Calculated properties

- Langmuir–Hinshelwood step Rh(CH2CHCH2)3* + O* → Rh(CH2CHCH2)2* + CH2CHCH2O* on the (111) surface of Rh precovered with 10.2 O per nm², lateral cell area: 1.57 nm²: RPBE//rev-vdW-DF2 (remark: only an estimate, as no saddle converged) activation barrier with respect to the separately adsorbed reactants 0.74 eV
- *CH3NCH2 + *O → *CH3NCH + *OH on Ru(0001): rev-vdW-DF2 (remark: this method missed its lab check) activation barrier with respect to the separately adsorbed reactants 1.29 eV
- elementary step TiBr4* + SiH3* → TiBr3* + SiH3Br* on Si-terminated C54-TiSi2(111): r2SCAN+rVV10//rev-vdW-DF2 (remark: the same calculation in rev-vdW-DF2 missed its lab check) activation barrier with respect to the separately adsorbed reactants 0.53 eV
- the reaction CHCH(CH)O* + O* → CHCH(C)O* + OH* on Ir(211): rev-vdW-DF2 (remark: this method missed its lab check) activation barrier with respect to the separately adsorbed reactants 1.65 eV
- the reaction cyclo[C(CH2CH3)(O)CCHCHCHCH]* + O* → cyclo[C(CH2CH3)(O)CCCHCHCH]* + OH* on Mo(321): RPBE//rev-vdW-DF2 activation barrier with respect to the separately adsorbed reactants 1.30 eV